Simulation summary

We ran DFT-r2SCAN on the (010) surface of orthorhombic InWO₄ (No. 65) (10.5 Å thick) and found that its work function is 4.3 eV.
We ran DFT-r2SCAN on the (001) surface of tetragonal In₅ZnRh₂ (No. 84) (7.1 Å thick) and found that its mean distance to the nearest neighbour is 2.617 Å, its distance between the film's outermost nuclei is 6.826 Å and its shortest distance between two atoms is 2.570 Å.
When the (010) surface of monoclinic ordered Cd₀.₂Hg₀.₈S (No. 8) (8.3 Å thick) is calculated with HSEsol, the ionization potential is 6.2 eV.
When In substituting for Al in MgAl2O4 (Cmcm) (1 in 12) is calculated with DFT-PBEsol, the calculated widest gap near the Fermi level is 4.448 eV and the calculated gap between filled and empty levels is 4.448 eV.
We ran DFT-PBEsol on the (100) surface of monoclinic HfO₂ (No. 12) (10.3 Å thick) and found that its surface energy is 1.1 J/m2.
When the (100) surface of orthorhombic SnSrS₂ (No. 31) (10.4 Å thick) is calculated with HSE12, the ionization potential is 4.2 eV.
We ran DFT-r2SCAN on the (010) surface of monoclinic ordered Ga₀.₆Al₀.₄As₀.₆Sb₀.₄ (No. 8) (6.2 Å thick) and found that its electron affinity is 4.8 eV.
We ran HISS on neutral Nᵢ in tetragonal BiAgPd₆ (No. 123) (32 atoms per supercell) (remark: doubtful: the average over energy may be far from the value at the Fermi level itself, and can even change the other way) and found that its density of states within about 0.4 eV of the Fermi level is 0.282 states/eV per atom.